Simulation summary

r2SCAN run on chalcopyrite copper gallium diselenide (101) surface, top layer Cu, then Se and Cu, from the bulk band edges finished: electron affinity = 4.43 eV [experiment: CuGaSe2 (I-42d): electron affinity 4 eV]
r2SCAN+rVV10 run on WMoS₄ (0001) surface (space group #187), top layer S, then W, from the bulk band edges finished: electron affinity = 4.37 eV
r2SCAN run on Ba₄Zr₃TiO₁₂ (101) surface (space group #123), top layer half a layer of BaO, then ZrO₂, BaO and TiO₂, from the bulk band edges finished: electron affinity = 2.69 eV
HSE06 run on LaY7O12 (space group I212121), (101) surface, ending in LaO2 over Y2O2, from the bulk band edges finished: electron affinity = -0.20 eV
HSE06 run on CuNiO₂ (11-2) surface (space group #12), top layer O, then CuNi, from the bulk band edges finished: electron affinity = 2.54 eV
r2SCAN run on Gd5Y3O12 (space group I212121), (101) surface, ending in GdO3 over 2 Gd, from the bulk band edges finished: electron affinity = 0.68 eV
HSE06 run on VIrGe (311) surface (space group #216), top layer Ir, then Ge, from the bulk band edges finished: electron affinity = 3.83 eV
r2SCAN+U run on Ca₅CoO₆ (111) surface (space group #12), top layer Ca₂O₂, then CaCoO₂, from the bulk band edges finished: electron affinity = 0.87 eV
HSE06 run on lanthanum oxyorthosilicate (La₂SiO₅) (space group #14), (102) face, top layer 2 O, then O, from the bulk band edges finished: electron affinity = 0.95 eV
r2SCAN+rVV10 run on diselenium pentoxide (Se₂O₅) (space group #14), (100) face, top layer 2 O, then 3 O, from the bulk band edges finished: electron affinity = 4.85 eV
r2SCAN run on Ru2Si3 (space group Pbcn), (110) surface, ending in Si over Si and 2 Ru, from the bulk band edges finished: electron affinity = 4.21 eV
HSE06 run on PrSiP₃ (010) surface (space group #33), top layer P, then Si₂P, from the bulk band edges (remark: 4f levels left out) finished: electron affinity = 4.87 eV
r2SCAN run on CuTiF6 (space group P-1), (100) surface, ending in half a plane of Cu over F, from the bulk band edges finished: electron affinity = 6.93 eV
r2SCAN run on Cs₂RbCo(CN)₆ (001) surface (space group #14), top layer half a layer of Cs₂N₂, then C, from the bulk band edges finished: electron affinity = 1.63 eV
HSE06 run on RbHgSbSe3 (space group P21/c), (001) surface, ending in Sb over Se, from the bulk band edges finished: electron affinity = 2.96 eV
HSE06 run on Ba₅Ir₂O₁₀ (110) surface (space group #20), top layer half a layer of Ba₄O₂, then O, from the bulk band edges finished: electron affinity = 2.92 eV